Computed values

| Crystal | Case | Functional | Remark | Bader charge of O (ground state) [e] | Bader charge of O (with the core hole, counting its charge) [e] |
|---|---|---|---|---|---|
| surface of dried amorphous SiO<sub>2</sub>, with exposed Si atoms under strain and 1.4 free OH per square nanometre | surface O atom (bonded to Si, and to Si of the adsorbate; 0.9 Å below the adsorbate-free surface's top heavy atom) beside reacted SiH2(NEt2)2 (split into C4H12NSi (on O) and C4H10N (on Si)), adsorbed at an areal density of 0.69/nm² | r2SCAN on r2SCAN+rVV10 geometries | one small patch, and a learned potential made the glass; the surface is metastable, as it has a lower form; other products may be lower | -1.63 | -0.91 |